First-principles data

compound & symmetry & system & method & result \\
\hline
VSnO4 & Pnc2 & - & PET-OMat-S (machine-learned potential) & volume 11 Å³/atom \\
PtPdGeSi & Pm, no. 6 & +1% isotropic strain within the (010) plane & PBEsol & computed band gap 0.0 eV \\
Pr3GaC & Pm-3m, no. 221 & - & r2SCAN & energy of formation -0.4 eV/atom \\
HfGeSiO6 & P2, no. 3 & - & HSE06@PBE & computed band gap 6.0 eV \\